WPt2 [Immm] by PBEsol+SOC => density of states within about 0.2 eV of the Fermi level 0.561 states/eV per atom, mean Fermi velocity 5.288 10⁵ m/s
Y2Rh [Fm-3m, cubic] by PBEsol => density of states within about 0.2 eV of the Fermi level 0.971 states/eV per atom, mean Fermi velocity 4.231 10⁵ m/s
Zr2AgGa [P4/mmm, tetragonal] by HISS => density of states within about 0.2 eV of the Fermi level 0.721 states/eV per atom, mean Fermi velocity 4.231 10⁵ m/s
Sr2PdAgP2 [P-6m2, hexagonal] by LDA => density of states within about 0.2 eV of the Fermi level 0.265 states/eV per atom
NaSe2F2 [C2/m, monoclinic] by LDA => density of states within about 0.2 eV of the Fermi level 0.141 states/eV per atom, shear modulus (Hill average) 15.21 GPa, Young's modulus (Hill average) 40.04 GPa, Poisson's ratio (Hill average) 0.316, longitudinal speed of sound in a polycrystal 3.639 km/s, transverse speed of sound in a polycrystal 1.888 km/s
CaIn2Sn2 [P-3m1, trigonal] by HSE06 => density of states within about 0.2 eV of the Fermi level 0.184 states/eV per atom
TiNbVW [F-43m, cubic], under 6 GPa pressure by OFR2 => density of states within about 0.2 eV of the Fermi level 1.604 states/eV per atom, mean Fermi velocity 3.899 10⁵ m/s
L21 TaNi2Ga by MS-B86bl => density of states within about 0.2 eV of the Fermi level 0.518 states/eV per atom, mean Fermi velocity 3.878 10⁵ m/s
LaTi2Ga2 [I4/mmm, tetragonal] by MS-PBEl => density of states within about 0.2 eV of the Fermi level 0.819 states/eV per atom, spin polarisation near the Fermi level 12.12 %, largest spin moment on one atom 0.878 μB
Hf2ZnN [R-3m, rhombohedral] by r2SCAN => density of states within about 0.2 eV of the Fermi level 0.344 states/eV per atom, mean Fermi velocity 5.103 10⁵ m/s, Drude plasma energy (mean over directions) 4.244 eV, Drude plasma energy (in the basal plane) 4.523 eV, Drude plasma energy (along c) 3.622 eV, resistivity times mean free path, ρλ (mean over directions) 16.04 10⁻¹⁶ Ω m²
TaTiSi [P-62m, hexagonal] by mBEEF => density of states within about 0.2 eV of the Fermi level 0.720 states/eV per atom
LaTaSbO [P4/nmm, tetragonal] by TM => density of states within about 0.2 eV of the Fermi level 0.557 states/eV per atom